Calculated properties

DFT-HSE06 run on Ca3SnF2 (No. 63) finished: computed Eg = 1.46 eV
r2SCAN+rVV10 run on KSbP2Se6 (No. 4) finished: rigidity modulus = 10 GPa, Young modulus = 25 GPa
DFT-HSE06 run on CuCdGaS3 (Cm) (remark: without LO-TO splitting) finished: highest Γ-point phonon frequency = 377 cm^-1
r2SCAN+rVV10 run on Pb2WO5 (No. 14) finished: rigidity modulus = 19 GPa, Young modulus = 48 GPa